DFT results

H2O adsorbed on Rh(100)
functional: detailed balance with unit sticking on r²SCAN+rVV10//rev-vdW-DF2
remark: the same calculation in rev-vdW-DF2 missed its lab check on binding energies
desorption rate constant at 200 °C, log10(k/s⁻¹): 8.3
desorption rate constant at 300 °C, log10(k/s⁻¹): 9.3
desorption rate constant at 400 °C, log10(k/s⁻¹): 10.0

adsorbed Al(acac)I2 on the aluminum-terminated (10-11) face of Ni2Al3, acac: acetylacetonate
functional: detailed balance with unit sticking on RPBE//rev-vdW-DF2
remark: the same calculation in rev-vdW-DF2 missed its lab check on binding energies; some starts fell apart, so it may be short-lived
desorption rate constant at 200 °C, log10(k/s⁻¹): 10.6
desorption rate constant at 300 °C, log10(k/s⁻¹): 12.2
desorption rate constant at 400 °C, log10(k/s⁻¹): 13.3

CH3CHNCH3* on Al-terminated NiAl(100)
functional: detailed balance with unit sticking on RPBE//rev-vdW-DF2
remark: the same calculation in rev-vdW-DF2 missed its lab check on binding energies
desorption rate constant at 200 °C, log10(k/s⁻¹): 3.9
desorption rate constant at 300 °C, log10(k/s⁻¹): 6.4
desorption rate constant at 400 °C, log10(k/s⁻¹): 8.1

CH3CHNCH3 adsorbed on Al/Cu-terminated θ-CuAl2(101)
functional: detailed balance with unit sticking on rev-vdW-DF2
remark: this method missed its lab check on binding energies
desorption rate constant at 200 °C, log10(k/s⁻¹): 4.7
desorption rate constant at 300 °C, log10(k/s⁻¹): 7.0
desorption rate constant at 400 °C, log10(k/s⁻¹): 8.7

Si-terminated HfSi(210) (lattice constants b < c < a) with adsorbed NO
functional: detailed balance with unit sticking on rev-vdW-DF2
remark: this method missed its lab check on binding energies
desorption rate constant at 200 °C, log10(k/s⁻¹): -18.0
desorption rate constant at 300 °C, log10(k/s⁻¹): -11.9
desorption rate constant at 400 °C, log10(k/s⁻¹): -7.6

Mo(CO)6 adsorbed on Mo/Si-terminated tetragonal MoSi2(110)
functional: detailed balance with unit sticking on rev-vdW-DF2
remark: this method missed its lab check on binding energies
desorption rate constant at 200 °C, log10(k/s⁻¹): 5.7
desorption rate constant at 300 °C, log10(k/s⁻¹): 7.8
desorption rate constant at 400 °C, log10(k/s⁻¹): 9.2

CH3C(CH2)CH3 adsorbed on Al/Cu-terminated η2-CuAl(001) (axes b < c < a)
functional: detailed balance with unit sticking on r²SCAN+rVV10//rev-vdW-DF2
remark: the same calculation in rev-vdW-DF2 missed its lab check on binding energies
desorption rate constant at 200 °C, log10(k/s⁻¹): 6.3
desorption rate constant at 300 °C, log10(k/s⁻¹): 8.3
desorption rate constant at 400 °C, log10(k/s⁻¹): 9.6

Al(CH3CH(CH2)CH3)2(acetylacetonate) adsorbed on RuAl(110) with mixed Al–Ru termination, acac: acetylacetonate
functional: detailed balance with unit sticking on optB88-vdW//rev-vdW-DF2
remark: the same calculation in rev-vdW-DF2 missed its lab check on binding energies
desorption rate constant at 200 °C, log10(k/s⁻¹): -4.8
desorption rate constant at 300 °C, log10(k/s⁻¹): -0.1
desorption rate constant at 400 °C, log10(k/s⁻¹): 3.2